DFT results

GGA-PBEsol predicts that tetragonal NaAlSe2 (sodium aluminum selenide) (space group I-42d) has a bulk modulus of 29 GPa.
r2SCAN meta-GGA predicts that the (11-20) surface of Ti4Co3Pd (space group R-3m) (6.3 Å film) (remark: doubtful) has a density of states within about 0.2 eV of the Fermi level of 0.670 states/eV per atom, a spin polarisation near the Fermi level of -1.33 % and a largest spin moment on one atom of 1.507 μB.